Computed values

According to HSE06@PBE, a sheet of WMoSeTe3 (space group C2/m) (1-layer slab) has a calculated band gap Eg of 1.70 eV.

At the r2SCAN level, aluminum on the zirconium site (site 1 of 3) in zirconium(IV) carbide (space group P63mc) (site fraction 1/18) shows a lattice parameter a of 3.617 Å, a c lattice constant of 17.13 Å, a mean distance between the dopant and its 4 nearest neighbours of 2.099 Å and a relative change in volume per atom of -1.376 %.

At the LDA level, the (10-10) surface of Sc2Al (space group P63/mmc) (4.2 Å film) (remark: doubtful: it includes the strain energy of another functional's geometry) shows a surface energy σ of 1.75 J/m².

At the SevenNet-l3i5 (machine-learned potential) level, the (11-20) surface of Pb2SSe (space group R-3m) (8.5 Å slab) shows a surface energy σ of 0.22 J/m².

According to WC, MgZnSSe (space group I212121) has a calculated band gap Eg of 2.09 eV.

At the PBEsol level, niobium on the tungsten site in WReO6 (space group P4/mmm) (site fraction 1/4) shows a density of states within about 0.4 eV of the Fermi energy of 0.147 states/eV per atom.

At the PBE level, the (110) surface of TiMnZnPb (space group Pmm2) (7.1 Å slab) (remark: doubtful) shows a workfunction of 4.11 eV.

According to PBEsol, the (11-20) surface of Ni3Ge2 (space group P-6m2) (7.7 Å slab) has a density of states within about 0.2 eV of the Fermi energy of 0.601 states/eV per atom.

According to PBE+D3(BJ), a neutral cadmium-on-aluminum antisite defect in ZnCdAl4O8 (space group F-43m) (supercell size: 28 atoms) has a highest spin moment of any atom of 0.160 μ_B.

At the PBE level, the (11-20) surface of InBAs2 (space group P3m1) (7.5 Å slab) shows a valence band maximum below the vacuum level of 4.55 eV.

At the PET-OMAD-S (machine-learned potential) level, Cs2PbSnBr6 (space group P4/mmm) shows an average volume per atom of 39.3 Å³/atom.

At the PBE+D3(BJ) level, a neutral selenium-on-tellurium antisite defect in In4TeSe2S (space group R3m) (supercell size: 32 atoms) shows an average outward displacement of the defect's nearest neighbors of -0.047 Å and a maximum host-atom displacement Δr_max of 0.047 Å.